First-principles data

Task: estimate the PBEsol result for AlSb (space group F-43m) (+2% (111) biaxial strain) (remark: doubtful).
Answer: mean clamped-ion dielectric constant 12.43 and orientationally averaged refractive index in the long-wavelength limit 3.526
Experimentally, unstrained AlSb (F-43m) has an electronic permittivity of 10.2 (optical dielectric constant) and a refractive index of 3.445 (at 1100 nm, 300 K, transmission and reflectance).